First-principles data

Calculations on Li7TaO6 (space group R3, no. 146) (+1% (10-10) biaxial strain) with r2SCAN-L (remark: doubtful) yield a CBM effective mass of 2.71 mₑ.
Calculations on C5H4N2O2 (space group P21/m, no. 11) (at p = 1 GPa) with rVV10 (remark: doubtful) yield a CBM effective mass of 2.87 mₑ.
Calculations on Sc3Ga2N5 (space group I-4m2, no. 119) (under biaxial strain of -3.6% in the (001) plane, other dimensions fixed) with r²SCAN yield a CBM effective mass of 0.85 mₑ.
With r²SCAN, we obtain for Ca6NAsBi2 (space group Fm-3m, no. 225) a CBM effective mass of 0.15 mₑ.
Calculations on SeO2Cl2 (space group Fdd2, no. 43) (at p = 4 GPa) with rev-vdW-DF2 yield a CBM effective mass of 0.55 mₑ.
Calculations on LiYbTe2 (space group Imma) with r²SCAN yield a CBM effective mass of 0.33 mₑ.
Calculations on Rb2NiH4 (space group I4/mmm, no. 139) with PBEsol yield a CBM effective mass of 0.74 mₑ.
With TASK, we obtain for GaB2P3 (space group Imm2) a CBM effective mass of 0.32 mₑ.
Calculations on C4H4N6S2 (space group C2/c, no. 15) with vdW-DF2 (remark: doubtful) yield a CBM effective mass of 4.77 mₑ.
With r2SCAN+rVV10, we obtain for W2Mo2Se3Te5 (space group P3m1) (remark: doubtful) a CBM effective mass of 0.83 mₑ.
With WC, we obtain for InGaS3 (space group P61, no. 169) ([0001] axis strained by -4.5%, remaining dimensions unchanged) a CBM effective mass of 0.22 mₑ.
With rVV10, we obtain for carbon disulfide (space group Cmce, no. 64) (at p = 2 GPa) (remark: doubtful) a CBM effective mass of 0.65 mₑ.
With MS-B86bl, we obtain for RbKZnSe (space group F-43m) a CBM effective mass of 0.49 mₑ.
With vdW-DF2, we obtain for CdI2-type hafnium diselenide (uniaxially strained by -1.5% along [0001]) a CBM effective mass of 0.58 mₑ.
With HISS, we obtain for Fr2AsOF5 (space group I4mm, no. 107) a CBM effective mass of 0.55 mₑ.
Calculations on C14H14I2N2OZn (space group P-1, no. 2) with LDA (remark: doubtful) yield a CBM effective mass of 5.72 mₑ.
Calculations on Cd2GeTe4 (space group I-42m, no. 121) with PBEsol (remark: doubtful) yield a CBM effective mass of 0.62 mₑ.
Calculations on CCl3F3Ge (space group C2/m, no. 12) with HSE06+D3(BJ) (remark: doubtful) yield a CBM effective mass of 2.25 mₑ.
Calculations on 1:2 ordered perovskite barium magnesium tantalate (at p = 6 GPa) with MS2 yield a CBM effective mass of 0.68 mₑ.
Calculations on In3Al5P6As2 (space group R3m) with r²SCAN yield a CBM effective mass of 0.37 mₑ.
With r²SCAN, we obtain for CdTe (space group P42/mnm) a CBM effective mass of 0.10 mₑ. When CdTe (F-43m) is measured, the electron mass is 0.098 m_e.
With PBEsol, we obtain for Mg2CdHgSeTe3 (space group Pm) a CBM effective mass of 0.11 mₑ.
With PBEsol, we obtain for NaCu2InTiSe4 (space group P-42m, no. 111) a CBM effective mass of 0.59 mₑ.
With r²SCAN, we obtain for MgGeIn2Sb2O8 (space group Cm, no. 8) (remark: doubtful) a CBM effective mass of 1.12 mₑ.
With r2SCAN+rVV10, we obtain for C34H20F4O2 (space group P-1, no. 2) (at p = 1.5 GPa) (remark: doubtful) a CBM effective mass of 2.16 mₑ.
Calculations on BaHfAs2O8 (space group P-3m1) (on the lattice of BaHfP2O8) with SCAN (remark: doubtful: a control may not isolate what it is meant to, or may not be quite as described) yield a CBM effective mass of 0.49 mₑ.
With SCAN+rVV10, we obtain for Cs4KCuO2Se (space group P4/mmm, no. 123) a CBM effective mass of 0.52 mₑ.
Calculations on ZnCd3SeTe3 (space group Amm2) with PBEsol yield a CBM effective mass of 0.06 mₑ.
Calculations on B2PAs (space group R3m) (-2.4% biaxial strain in the (10-10) plane) with GFN1-xTB (tight binding) yield a CBM effective mass of 0.40 mₑ.
Calculations on CuZnHgBSe4 (space group I-4, no. 82) (uniaxially strained by -0.5% along [100]) with PBEsol yield a CBM effective mass of 0.05 mₑ.
Calculations on Ge2ZnO3 (space group P21/m, no. 11) (constrained to the Sn2ZnO3 lattice) with HSE06 yield a CBM effective mass of 0.73 mₑ.
With MS2, we obtain for BeNa2GeS4 (space group I-4, no. 82) a CBM effective mass of 2.60 mₑ.